Calculations on gaseous NbCl5(NCMe) (name: (acetonitrile)pentachloroniobium) with G0W0@ωB97X-D3(BJ)//ωB97X-D3(BJ) (remark: not checked against measurements) yield a binding energy of occupied level 7 counted down from the HOMO, degenerate levels counted once of 13.3 eV, a binding energy of occupied level 8 counted down from the HOMO, degenerate levels counted once of 13.7 eV, a binding energy of occupied level 9 counted down from the HOMO, degenerate levels counted once of 14.3 eV, a binding energy of occupied level 10 counted down from the HOMO, degenerate levels counted once of 16.7 eV, a binding energy of occupied level 11 counted down from the HOMO, degenerate levels counted once of 17.3 eV and a binding energy of occupied level 12 counted down from the HOMO, degenerate levels counted once of 18.8 eV.

With G0W0@ωB97X-D3(BJ)//ωB97X-D3(BJ), we obtain for gaseous TiCl3(dmae) (name: trichloro(2-dimethylaminoethoxo)titanium) (remark: not checked against measurements) a binding energy of occupied level 7 counted down from the HOMO, degenerate levels counted once of 12.3 eV, a binding energy of occupied level 8 counted down from the HOMO, degenerate levels counted once of 12.6 eV, a binding energy of occupied level 9 counted down from the HOMO, degenerate levels counted once of 12.9 eV, a binding energy of occupied level 10 counted down from the HOMO, degenerate levels counted once of 13.8 eV, a binding energy of occupied level 11 counted down from the HOMO, degenerate levels counted once of 14.2 eV and a binding energy of occupied level 12 counted down from the HOMO, degenerate levels counted once of 14.9 eV.

Calculations on gaseous AsI2 (name: arsenic diiodide) with G0W0@ωB97X-D3(BJ)//ωB97X-D3(BJ) (remark: not checked against measurements) yield a binding energy of occupied level 7 counted down from the HOMO, degenerate levels counted once of 12.3 eV, a binding energy of occupied level 8 counted down from the HOMO, degenerate levels counted once of 17.6 eV, a binding energy of occupied level 9 counted down from the HOMO, degenerate levels counted once of 18.4 eV, a binding energy of occupied level 10 counted down from the HOMO, degenerate levels counted once of 21.3 eV and a binding energy of occupied level 11 counted down from the HOMO, degenerate levels counted once of 22.6 eV.

With G0W0@ωB97X-D3(BJ)//ωB97X-D3(BJ), we obtain for gaseous SCl3 (name: sulfur trichloride) (remark: not checked against measurements) a binding energy of occupied level 7 counted down from the HOMO, degenerate levels counted once of 12.7 eV, a binding energy of occupied level 8 counted down from the HOMO, degenerate levels counted once of 13.4 eV, a binding energy of occupied level 9 counted down from the HOMO, degenerate levels counted once of 14.5 eV, a binding energy of occupied level 10 counted down from the HOMO, degenerate levels counted once of 15.1 eV, a binding energy of occupied level 11 counted down from the HOMO, degenerate levels counted once of 15.9 eV and a binding energy of occupied level 12 counted down from the HOMO, degenerate levels counted once of 16.2 eV.

Calculations on gaseous Si(CF3)Cl (name: chloro(trifluoromethyl)silicon) with G0W0@ωB97X-D3(BJ)//ωB97X-D3(BJ) yield a binding energy of occupied level 7 counted down from the HOMO, degenerate levels counted once of 16.6 eV, a binding energy of occupied level 8 counted down from the HOMO, degenerate levels counted once of 16.8 eV, a binding energy of occupied level 9 counted down from the HOMO, degenerate levels counted once of 20.0 eV and a binding energy of occupied level 10 counted down from the HOMO, degenerate levels counted once of 20.0 eV.

Calculations on gaseous SiF3I (name: trifluoroiodosilane) with G0W0@ωB97X-D3(BJ)//ωB97X-D3(BJ) yield a binding energy of occupied level 7 counted down from the HOMO, degenerate levels counted once of 18.7 eV.

Calculations on gaseous SiCl3(NMe2) (name: trichloro(dimethylamino)silane) with G0W0@ωB97X-D3(BJ)//ωB97X-D3(BJ) yield a binding energy of occupied level 7 counted down from the HOMO, degenerate levels counted once of 13.8 eV, a binding energy of occupied level 8 counted down from the HOMO, degenerate levels counted once of 14.4 eV, a binding energy of occupied level 9 counted down from the HOMO, degenerate levels counted once of 14.4 eV, a binding energy of occupied level 10 counted down from the HOMO, degenerate levels counted once of 14.5 eV, a binding energy of occupied level 11 counted down from the HOMO, degenerate levels counted once of 16.1 eV and a binding energy of occupied level 12 counted down from the HOMO, degenerate levels counted once of 16.2 eV.

With G0W0@ωB97X-D3(BJ)//ωB97X-D3(BJ), we obtain for gaseous NiMe2 (name: dimethylnickel) (remark: not checked against measurements; a ground state's spin is unsure) a binding energy of occupied level 7 counted down from the HOMO, degenerate levels counted once of 11.4 eV, a binding energy of occupied level 8 counted down from the HOMO, degenerate levels counted once of 12.1 eV, a binding energy of occupied level 9 counted down from the HOMO, degenerate levels counted once of 12.2 eV, a binding energy of occupied level 10 counted down from the HOMO, degenerate levels counted once of 12.4 eV, a binding energy of occupied level 11 counted down from the HOMO, degenerate levels counted once of 12.7 eV and a binding energy of occupied level 12 counted down from the HOMO, degenerate levels counted once of 13.4 eV.

With G0W0@ωB97X-D3(BJ)//ωB97X-D3(BJ), we obtain for gaseous NbHEt4 (name: tetraethylhydridoniobium) (remark: not checked against measurements) a binding energy of occupied level 7 counted down from the HOMO, degenerate levels counted once of 12.7 eV, a binding energy of occupied level 8 counted down from the HOMO, degenerate levels counted once of 13.1 eV, a binding energy of occupied level 9 counted down from the HOMO, degenerate levels counted once of 14.0 eV, a binding energy of occupied level 10 counted down from the HOMO, degenerate levels counted once of 14.4 eV, a binding energy of occupied level 11 counted down from the HOMO, degenerate levels counted once of 14.8 eV and a binding energy of occupied level 12 counted down from the HOMO, degenerate levels counted once of 15.1 eV.

Calculations on gaseous AlCpCl (name: chloro(cyclopentadienyl)aluminium) with G0W0@ωB97X-D3(BJ)//ωB97X-D3(BJ) (remark: not checked against measurements) yield a binding energy of occupied level 7 counted down from the HOMO, degenerate levels counted once of 13.8 eV, a binding energy of occupied level 8 counted down from the HOMO, degenerate levels counted once of 14.5 eV, a binding energy of occupied level 9 counted down from the HOMO, degenerate levels counted once of 15.1 eV, a binding energy of occupied level 10 counted down from the HOMO, degenerate levels counted once of 18.3 eV, a binding energy of occupied level 11 counted down from the HOMO, degenerate levels counted once of 18.7 eV and a binding energy of occupied level 12 counted down from the HOMO, degenerate levels counted once of 23.2 eV.

Calculations on gaseous O2 (name: oxygen) with G0W0@ωB97X-D3(BJ)//ωB97X-D3(BJ) (remark: not checked against measurements) yield a binding energy of occupied level 7 counted down from the HOMO, degenerate levels counted once of 27.4 eV, a binding energy of occupied level 8 counted down from the HOMO, degenerate levels counted once of 37.8 eV and a binding energy of occupied level 9 counted down from the HOMO, degenerate levels counted once of 39.2 eV.

Calculations on gaseous W(CO)5(CNMe) (name: pentacarbonyl(methyl isocyanide)tungsten) with G0W0@ωB97X-D3(BJ)//ωB97X-D3(BJ) (remark: not checked against measurements) yield a binding energy of occupied level 7 counted down from the HOMO, degenerate levels counted once of 14.9 eV, a binding energy of occupied level 8 counted down from the HOMO, degenerate levels counted once of 15.3 eV, a binding energy of occupied level 9 counted down from the HOMO, degenerate levels counted once of 15.6 eV, a binding energy of occupied level 10 counted down from the HOMO, degenerate levels counted once of 16.3 eV, a binding energy of occupied level 11 counted down from the HOMO, degenerate levels counted once of 16.9 eV and a binding energy of occupied level 12 counted down from the HOMO, degenerate levels counted once of 18.3 eV.

With G0W0@ωB97X-D3(BJ)//ωB97X-D3(BJ), we obtain for gaseous Rh(OH)3 (name: trihydroxorhodium) (remark: not checked against measurements) a binding energy of occupied level 7 counted down from the HOMO, degenerate levels counted once of 17.2 eV and a binding energy of occupied level 8 counted down from the HOMO, degenerate levels counted once of 30.8 eV.

With G0W0@ωB97X-D3(BJ)//ωB97X-D3(BJ), we obtain for gaseous Si(NMe2)(OMe) (name: (dimethylamido)(methoxo)silicon) a binding energy of occupied level 7 counted down from the HOMO, degenerate levels counted once of 14.8 eV, a binding energy of occupied level 8 counted down from the HOMO, degenerate levels counted once of 15.6 eV, a binding energy of occupied level 9 counted down from the HOMO, degenerate levels counted once of 15.7 eV, a binding energy of occupied level 10 counted down from the HOMO, degenerate levels counted once of 15.7 eV, a binding energy of occupied level 11 counted down from the HOMO, degenerate levels counted once of 16.2 eV and a binding energy of occupied level 12 counted down from the HOMO, degenerate levels counted once of 17.4 eV.

With G0W0@ωB97X-D3(BJ)//ωB97X-D3(BJ), we obtain for gaseous PtBr (name: platinum monobromide) (remark: not checked against measurements) a binding energy of occupied level 7 counted down from the HOMO, degenerate levels counted once of 12.9 eV and a binding energy of occupied level 8 counted down from the HOMO, degenerate levels counted once of 23.2 eV.

Calculations on gaseous Ni(allyl) (name: (allyl)nickel) with G0W0@ωB97X-D3(BJ)//ωB97X-D3(BJ) (remark: not checked against measurements) yield a binding energy of occupied level 7 counted down from the HOMO, degenerate levels counted once of 9.0 eV, a binding energy of occupied level 8 counted down from the HOMO, degenerate levels counted once of 10.1 eV, a binding energy of occupied level 9 counted down from the HOMO, degenerate levels counted once of 11.3 eV, a binding energy of occupied level 10 counted down from the HOMO, degenerate levels counted once of 12.9 eV, a binding energy of occupied level 11 counted down from the HOMO, degenerate levels counted once of 12.9 eV and a binding energy of occupied level 12 counted down from the HOMO, degenerate levels counted once of 13.0 eV.